First-principles data

- TaNbO5 [P21/m], neutral Ta vacancy, 28-atom cell: DFT (r2SCAN) net spin moment of the cell 3 μB, largest spin moment on one atom 0.621 μB
- B2 CoAl [Pm-3m], (110) surface, 9.9 Å film: DFT (LDA) mean distance to the nearest neighbour 2.389 Å, distance between the film's outermost nuclei 8.138 Å, shortest distance between two atoms 2.344 Å
- In5GaPAs5 [P3m1, trigonal], V_{As}^0 (site 3 of 5), 36-atom simulation cell: DFT (PBEsol) (remark: doubtful: the moment doesn't fit the electron count, so bands are partly filled on this k-mesh) net spin moment of the cell 0.625 μB, largest spin moment on one atom 0.056 μB
- AuSn2 [Fm-3m, cubic]: r2SCAN+SOC density of states within about 0.2 eV of the Fermi level 0.476 states/eV per atom, mean Fermi velocity 9.758 10⁵ m/s